With DFT-r2SCAN, we obtain for monoclinic Y$_4$PSe$_2$S in #10 a reflectance at 589 nm of 41.15 %, a refractive index at 589 nm of 0.970, an imaginary part of the refractive index at 589 nm of 1.647, a refractive index at 193 nm of 2.172 and an imaginary part of the refractive index at 193 nm of 1.746.
Calculations on hexagonal InGaO$_3$ in #169 (under uniaxial strain of -3% in the [0001] direction, other dimensions fixed) with DFT-HSE06 yield a calculated electronic band gap of 3.69 eV. In experiments on unstrained InGaO3 (β-Ga2O3 type, C2/m), the band gap is 3.3 eV (approximate).
Calculations on rhombohedral GeSi$_5$ in #155 with DFT-r2SCAN yield a c$_{33}$ of 221.5 GPa, a c$_{44}$ of 52.81 GPa, a Poisson's ratio (Hill) of 0.211, an empirically predicted hardness H$_V$ of 10.08 GPa, a longitudinal acoustic velocity (polycrystalline average) of 7.958 km/s and a S-wave velocity of the polycrystalline material of 4.816 km/s.
With r2SCAN+rVV10, we obtain for tetragonal bismuth ferrite (uniaxial [100] strain of -1.5%) a calculated electronic band gap of 1.58 eV.
Calculations on C10H14O4Pt in P-1 (-0.5% biaxial strain in the (001) plane) with DFT-HSE06 yield a calculated electronic band gap of 3.51 eV.
With DFT-HSE06, we obtain for CsHfBr3 in P63/mmc a near-Fermi-level density of states (DOS, window half-width ≈ 0.2 eV) of 0.331 states/eV per atom.
With r2SCAN+D3(BJ)-ATM, we obtain for monoclinic InSiGe$_2$C$_3$N in #6 a static relative permittivity of 10.9.
Calculations on MgSbSe3 in R-3 with SevenNet-0+D3(BJ) (machine-learned potential) yield an average volume per atom of 25.6 Å³/atom.
With DFT-PBEsol, we obtain for CdMg4O5 in I4/mmm a hole effective mass (harmonic mean over directions) of 0.628 m0.
With r2SCAN+SOC, we obtain for tetragonal La$_{10}$Ag$_8$LiZn in #139 (remark: doubtful: it includes the strain energy of another functional's geometry) a ΔE$_f$ of -0.24 eV per atom.
With r2SCAN+D3(BJ), we obtain for HfBr2Cl in Amm2 a ΔE$_f$ of -1.82 eV per atom.
With SevenNet-l3i5 (machine-learned potential), we obtain for tetragonal NbSnAs in #129 an average volume per atom of 19.5 Å³/atom.
Calculations on PbZn4S3Se2 in Imm2 with HSEsol+SOC yield a calculated electronic band gap of 1.47 eV.
Calculations on monoclinic Cu$_4$Ag$_2$Al$_9$ in #12 with N12 yield a near-Fermi-level density of states (DOS, window half-width ≈ 0.4 eV) of 0.330 states/eV per atom.
Calculations on Zr2Cu3AgGe4 in C222 with revTPSS yield a near-Fermi-level density of states (DOS, window half-width ≈ 0.2 eV) of 0.341 states/eV per atom.
Calculations on tetragonal ordered ZnSn$_{0.5}$Si$_{0.5}$P$_2$ in #82 with DFT-HSE06 yield a calculated electronic band gap of 2.03 eV.
Calculations on rhombohedral Sr$_3$Bi$_2$Te$_6$ in #166 with rev-vdW-DF2 yield a ΔE$_f$ of -1.05 eV per atom.
Calculations on tetragonal Fe$_4$Cd$_3$Ge in #123 with DFT-r2SCAN (remark: doubtful: it relaxed to a cell whose proportions differ from the given one's by over 8%) yield a c$_{44}$ of 14.30 GPa and a largest atomic spin magnetic moment of 3.021 μB.
With rVV10, we obtain for triclinic C$_{20}$Br$_{14}$N$_4$ in #2 (under 3 GPa) a m$_e$* of 1.45 m0.
Calculations on ScBiO2 in R-3m with MACE-MPA-0 (machine-learned potential) (remark: without LO-TO splitting) yield a highest phonon wavenumber at q = 0 (without LO–TO splitting) of 566 1/cm.
Calculations on rhombohedral RhAgF$_6$ in #148 with SevenNet-0 (machine-learned potential) (remark: doubtful: it relaxed to a cell whose proportions differ from the given one's by over 8%; without LO-TO splitting) yield a highest phonon wavenumber at q = 0 (without LO–TO splitting) of 546 1/cm.
Calculations on orthorhombic MoNb$_6$Au in #38 with PET-MAD-S 1.6 (machine-learned potential) yield a modulus of rigidity (Hill average) of 46.31 GPa, a Young's modulus (Voigt–Reuss–Hill average) of 125.6 GPa, a Poisson's ratio (Hill) of 0.357, a longitudinal acoustic velocity (polycrystalline average) of 4.565 km/s, a S-wave velocity of the polycrystalline material of 2.155 km/s and a Debye temperature from elastic constants of 277.0 K.
Calculations on orthorhombic BaCaCdSb$_2$ in #36 (uniaxial [100] strain of +2%) with M11 yield a calculated electronic band gap of 5.12 eV.
With DFT-HSE06, we obtain for cubic CuIr$_7$ in #225 a near-Fermi-level density of states (DOS, window half-width ≈ 0.4 eV) of 0.842 states/eV per atom.
With DFT-r2SCAN, we obtain for rhombohedral La$_4$Ag$_2$CdGa in #166 a crystallographic density D$_x$ of 7.009 g cm⁻³, an average nearest-neighbor distance of 3.241 Å, a unit-cell edge length a of 5.417 Å, a lattice parameter c of 26.67 Å and a mean bond length between the Cd site and its 14 nearest neighbours of 3.531 Å.
With MGGAC, we obtain for monoclinic Ag$_2$CaI$_4$ in #12 (remark: doubtful) a hole effective mass (harmonic mean over directions) of 0.729 m0.
With DFT-PBEsol, we obtain for Ga2AlAs2P in Imm2 (remark: without LO-TO splitting) a highest phonon wavenumber at q = 0 (without LO–TO splitting) of 417 1/cm.
Calculations on Sc2PdSb3 in P-4m2 (-0.75% biaxial strain in the (001) plane) with PBEsol+DMFT yield a highest long-lived on-site d-electron moment in the paramagnetic (PM) phase of 0.016 μB, a largest instantaneous d-shell magnetic moment of 0.691 μB and a QP mass enhancement of 1.004.
With DFT-HSE06, we obtain for MnAs2O6 in P-31m (spins up-up-down) a magnetization M of 0.19 μB/atom.
With MS-PBEl, we obtain for orthorhombic lithium metathiogermanate in #44 an average volume per atom of 20.7 Å³/atom.
With DFT (LDA), we obtain for tetragonal ScHfCu$_4$Ga$_2$ in #123 (remark: doubtful: it relaxed to a cell whose proportions differ from the given one's by over 8%) an average volume per atom of 14.2 Å³/atom.
Calculations on triclinic HgInBr$_4$ in #2 with GW (G0W0@r2SCAN) yield a calculated electronic band gap of 4.07 eV.